We ran r²SCAN+rVV10 on the band of the bend of CH bonded to two C and Ir (mixed with the C-C stretch of CH bonded to two C and Ir; the highest in wavenumber of 6 such; one mode per cell) at the reacting site after the step RuCp2 → Ru(C5H5)* + C5H5* on Ir(111) with fcc-site O at one-quarter-monolayer coverage in a (2×2) arrangement (A_cell = 1.0 nm²) (remark: not checked against measurements; the product may have lower forms) and found that its absolute IR intensity A per cell (E-field perpendicular to the surface) is 0.0 km/mol.
We ran rev-vdW-DF2 on the band of the O-H stretch of weakly hydrogen-bonded OH bonded to Si (the higher in wavenumber of 2 such; 4 modes per cell) at the reacting site after the step O-MoOCl3* + H2O → O-MoOCl2(OH)* + HCl (earlier: MoOCl4 binds at O-H and loses Cl as HCl) on alpha-cristobalite SiO2 (101) surface carrying 4.9 × 10¹⁴ single silanols/cm² (A_cell = 1.6 nm²) (remark: not checked against measurements; the product may have lower forms) and found that its absolute IR intensity A per cell (E-field perpendicular to the surface) is 37 km/mol.